Computed values

rutile-type VF$_{2}$ (+1% equibiaxial strain in (001)) was studied in MACE-MPA-0 (machine-learned potential), where its energy relative to the unstrained structure equals 0.832 meV atom⁻¹ and its average of the two in-plane principal stresses (tension taken as positive) equals 1.015 GPa.
Within HSE06 hybrid DFT, SnZrS$_{4}$ (Pc) is found to have a computed smallest valence-to-conduction band gap at the same k-point of 1.244 eV.
CuAu-ordered Ga$_{0.5}$Al$_{0.5}$N (P$\bar{4}$m2) was studied in HSE06@PBE, where its computed VBM–CBM gap equals 3.95 eV.
VPd$_{4}$Si (Pmmn) was studied in MACE-MPA-0 (machine-learned potential) (remark: not the ground state; without LO-TO splitting), where its highest phonon wavenumber at q = 0 (without LO–TO splitting) equals 282 cm^-1.
Within TASK, AlGa2N3 (Cc) (-1% uniaxial strain along [100]) is found to have a m$_{h}$* (harmonic average over directions) of 0.579 m0.
ordered CsBaCl$_{1.5}$Br$_{1.5}$ (Pmm2) (at the lattice parameters of Cs$_{2}$Pb$_{2}$Cl$_{3}$Br$_{3}$) was studied in DFT (PBEsol), where its CBM effective mass equals 0.41 m0.
Within DFT-LDA, LuOCl (P4/nmm) (on the lattice of LaOCl) is found to have an average nearest-neighbor distance of 2.547 angstrom and an avg. NN distance at the Lu site (4 neighbors) of 2.244 angstrom.
Within r2SCAN meta-GGA, Co$_{2}$Nb (Fd$\bar{3}$m) (at the lattice parameters of MoCo$_{2}$) is found to have a total magnetic moment per atom of 1.07 Bohr magnetons per atom.